Simulation summary

We ran r2SCAN with HSE06 band edges on interstitial O in AgAlO2 in P63/mmc (in equilibrium with the phases into which the crystal would decompose) and found that its defect formation energy at mid-gap is 3.81 eV. When a cobalt-on-titanium substitution (Co_{Ti}) in Ca4TiN4 in #2 (at the allowed chemical potentials that minimize its formation energy) is calculated with r2SCAN with HSE06 band edges, the defect formation energy at mid-gap is 1.42 eV. When a nitrogen-on-selenium substitution (N_{Se}) in Ag2SnTe2Se in #36 (at the allowed chemical potentials that minimize its formation energy) is calculated with r2SCAN+rVV10 with HSE06 band edges, the defect formation energy at mid-gap is 2.79 eV. We ran r2SCAN with HSE06 band edges on an oxygen vacancy (V_{O}) in Al2Ge2O7 in #15 (lattice site 4e (0, 0.67, 0.25), growth environment where the defect forms most readily) and found that its defect formation energy at mid-gap is 0.62 eV. We ran r2SCAN+rVV10 with HSE06 band edges on an antimony vacancy (V_{Sb}) in wurtzite GaSb (at the allowed chemical potentials that minimize its formation energy) and found that its defect formation energy at mid-gap is 1.81 eV. When a carbon-on-oxygen substitution (C_{O}) in La5O2NS4 in #12 (4i site at (0.5, 0, 0.09), under the growth conditions most favorable for the defect) is calculated with r2SCAN with HSE06 band edges (remark: further charges may be stable), the defect formation energy at mid-gap is 3.36 eV. When a potassium-on-barium substitution (K_{Ba}) in pseudowollastonite-type BaGeO3 in #15 (Wyckoff 4c, x = 0.25, y = 0.25, z = 0, in the chemical potential limit that most favors the defect) is calculated with r2SCAN with HSE06 band edges (remark: further charges may be stable), the defect formation energy at mid-gap is 0.58 eV. We ran r2SCAN+rVV10 with HSE06 band edges on a fluorine-on-tellurium substitution (F_{Te}) in ordered Hg0.25Cd0.75Te in #115 (2g position, fractional coordinates 0, 0.5, 0.13, growth environment where the defect forms most readily) and found that its defect formation energy at mid-gap is 1.06 eV.